## Sn$_4$BiLa$_3$O$_{14}$ in R$\bar{3}$m
DFT-HSE06 results
computed minimum vertical gap between the valence and conduction bands: 4.70 eV
computed band-gap energy (incl. SOC): 4.49 eV
computed spin-orbit-corrected direct band-gap energy: 4.51 eV

## YbC6 in P63/mmc
DFT-r2SCAN results
D(E$_F$): 0.25 per eV per atom

## PdNi$_3$TiZr$_2$As$_4$ in Pm
DFT-r2SCAN results
ρλ figure of merit along the worst transport axis: 131 ×10⁻¹⁶ Ω m²

## OsInCa$_2$O$_6$ in P2$_1$/c
DFT-r2SCAN results
bulk elastic modulus: 166 GPa

## MoPd5Zn4 in P4/mmm
DFT-r2SCAN results
shear elastic modulus: 74.4 GPa
tensile modulus: 196 GPa
Poisson ratio: 0.31
ρ: 10.5 g/cm³
incompressibility K: 176 GPa
universal anisotropic index: 0.69

## IrCrAlO$_6$ in P4$_2$nm
DFT-HSE06 results
computed bandgap energy: 0.69 eV

## C$_{14}$H$_{22}$Cl$_4$N$_2$NiO$_{10}$ in P$\bar{1}$
r2SCAN+rVV10 results
E$_{VBM}$ − E$_{VBM}$(opposite spin): 0.22 eV
conduction band edge splitting ΔE$_c$ between spin channels: 0.29 eV

## CrN$_2$Se$_2$ in C2/m
r2SCAN+rVV10 results
size of the N NMR quadrupolar coupling C$_Q$: 5.68 MHz
highest NQR transition frequency for N: 4.27 MHz
Se-site V$_{zz}$: -17.8 ×10²¹ V/m²
Se-site field-gradient asymmetry parameter: 0.20